r²SCAN+U run on monoclinic La2 O6 V1 Zn1 in P2_1/c, #14 finished: centroid of the La-projected phonon DOS = 126 cm^-1, centroid of the Zn-projected phonon DOS = 181 cm^-1, centroid of the V-projected phonon DOS = 314 cm^-1, centroid of the O-projected phonon DOS = 381 cm^-1
r²SCAN run on cubic Rh3 S4 V1 in P-43m, #215 finished: centroid of the Rh-projected phonon DOS = 137 cm^-1, centroid of the V-projected phonon DOS = 320 cm^-1, centroid of the S-projected phonon DOS = 294 cm^-1